First-principles data

WV2S2Se4 in Cm, no. 8
functional: PBEsol+DMFT
largest screened d-shell local moment in the paramagnetic phase: 0.418 μ_B
maximum equal-time d-shell moment: 1.826 μ_B
quasiparticle mass enhancement factor m*/m_b: 1.359

WSn2PtS8 in P2/m, no. 10
functional: TPSS
density of electronic states g(E) within roughly 0.4 eV on either side of the Fermi level: 0.235 states/eV per atom

SnBr2 in Pnma, no. 62
functional: MS1
electron band mass: 0.60 m_0

Sc2AsSb in R-3m, no. 166, under biaxial strain of +0.75% in the (10-10) plane
functional: GGA-PBEsol
volume per atom: 22.3 Å³/atom